DFT results

Hf on Si's site near the interface of HfO2 on Si(001) (0.4 Å into the amorphous HfO2 from interface 2, the lower (001) face of Si against HfO2, at a site bonded to 2 O + 2 Si) was studied in HSE06 (remark: one site in one model; includes a wider rearrangement of the stack; this method missed its lab check), where its effective correlation energy U (charge 0) equals 1.30 eV. Within RPBE//r²SCAN+rVV10, the etch step *ZnF + *O + HF(g) + H2O(g) → *ZnF-F + *O-H + H2O(g), where F is shared with Zn and Zn (HF splitting its H-F bond over ZnF and O, with H2O as the proton's relay) on fluorinated wz-ZnO(0001), 5.6 bridging F/nm² (site with one O initially coordinated to four Zn (1.94, 2.01, 2.04, 2.05 Å), 1.08 nm² surface cell) (remark: not checked against measurements; a barrierless path may exist; a higher saddle may lie on the way; the barrier may be largely the molecule's release from another site; the polar slab has an unscreened field; the saddle covers only a later part of the step; the saddle covers only part of the step) is found to have a reverse barrier (from the adsorbed products) of 0.74 eV.